According to r2SCAN+rVV10//rev-vdW-DF2, the reaction ZrCpCl2* + AlH3Cl* → ZrHCpCl2* + AlH2Cl* on Al-terminated D023-ZrAl3(110) (remark: the same calculation in rev-vdW-DF2 missed its lab check) has a barrier height from the separately adsorbed reactants of 1.07 eV.

At the RPBE//rev-vdW-DF2 level, the reaction Ru(tmm)(CO)3* + O* → Ru(CH2C(CH)CH2)(CO)3* + OH* on Ru(10-15) precovered with 8.9 O per nm² (1.69 nm² cell, tmm: trimethylenemethane) (remark: the layer rearranges into a higher form than its reference, and a lower one may exist; an adsorbed state may be short-lived; the layer rearranges into a lower form than its reference; the layer has a lower arrangement that the search missed; the barrier may be far too high, as the path may not begin at the reactant's lowest pose; the search may have missed a lower arrangement of the layer) shows a barrier height from the separately adsorbed reactants of 1.60 eV.

According to rev-vdW-DF2, Ir(acac)(ads) + O(ads) → Ir(ads) + CH3C(O)2CHC(CH3)O(ads) on Ir(100) (acac: acetylacetonate) (remark: this method missed its lab check) has a barrier height from the separately adsorbed reactants of 1.66 eV.

According to optB88-vdW//rev-vdW-DF2, the reaction Hf(MeCp)N* + H* → HfN* + MeCpH* on Hf/N-terminated HfN(100) (MeCpH: 1-methylcyclopentadiene) (remark: the same calculation in rev-vdW-DF2 missed its lab check; close to its periodic image, so may depend on the cell's size; the path's real top is probably higher; only an estimate, as no saddle converged) has a barrier height from the separately adsorbed reactants of 1.80 eV.

At the RPBE//rev-vdW-DF2 level, the reaction CH3OH* + Cl* → CH3O* + HCl* on Rh(211) precovered with 5.6 Cl per nm² (1.07 nm² cell) shows a barrier height from the separately adsorbed reactants of 1.00 eV and an Ea,rev (from separately adsorbed products) of 0.27 eV.

At the r2SCAN+rVV10//rev-vdW-DF2 level, the reaction MoCp(CO)2(NO)* + O* → MoCp(CO)(NO)* + CO2* on Mo(110) precovered with 4.6 O per nm² (1.75 nm² cell) (remark: the same calculation in rev-vdW-DF2 missed its lab check on clean surfaces' barriers; the barrier may be too high, as the path starts above the reactants' lowest state) shows a barrier height from the separately adsorbed reactants of 3.26 eV.